Calculated properties

According to rev-vdW-DF2, orthorhombic Pd<sub>2</sub>S<sub>3</sub> [Pmmn] has an E<sub>form</sub> of -0.28 eV per atom.
According to r2SCAN+rVV10, rhombohedral MgAl<sub>2</sub>Te<sub>2</sub>S<sub>2</sub> [R-3m] has an E<sub>form</sub> of -1.04 eV per atom.
According to DFT (r2SCAN), orthorhombic V<sub>3</sub>GeN [Cmcm] has an E<sub>form</sub> of -0.80 eV per atom.
According to DFT (r2SCAN), Tm2IrGa3 [Cm] has an E<sub>form</sub> of -0.84 eV per atom.
At the r2SCAN+rVV10 level, Tl2Cr3Te6 [C2/m] shows an E<sub>form</sub> of -0.41 eV per atom.
At the DFT (r2SCAN) level, KTi12Se16 [P-1] shows an E<sub>form</sub> of -1.40 eV per atom.
According to r2SCAN+rVV10, tetragonal sodium thiophosphate has an E<sub>form</sub> of -1.07 eV per atom.
According to r2SCAN+U, ZnFeRhO4 [Imma] has an E<sub>form</sub> of -1.48 eV per atom.
At the r2SCAN+rVV10 level, Na3AsS4 [P-421c] shows an E<sub>form</sub> of -0.93 eV per atom.
According to DFT (r2SCAN), rhombohedral Tm<sub>6</sub>IO<sub>12</sub> [R-3] has an E<sub>form</sub> of -3.27 eV per atom.
According to r2SCAN+rVV10, rhombohedral CdAlSbTe [R3m] has an E<sub>form</sub> of -0.18 eV per atom.
According to DFT (r2SCAN), cubic Tb<sub>2</sub>FeGa<sub>6</sub> [Fm-3m] has an E<sub>form</sub> of -0.55 eV per atom.